amorphous SiOCN (hydrogen content 11 at.%, cell composition Si40O40N18C10H14), reaction Si-C + CH3OH → Si-OCH3 + H-C of one molecule with one Si-C bond, at one 1.98 Å bond picked for a low transition state and for a low product, with the attacked Si bonded to 2 O, 1 N and 1 C, and the leaving C to 2 H and 2 Si at angles of 97°, 109° and 140° to the bond, with the molecule beside it, before it reacts by r2SCAN+rVV10 (remark: the glass is a bond-switching model) => distance of the departing carbon atom from the attacked silicon atom 2.10 Å, d(Si–O) between the attacked atom and the O from the molecule 1.90 Å, d(O_molecule–H_transferred) 0.99 Å, distance between the leaving-group carbon and the transferring hydrogen 2.41 Å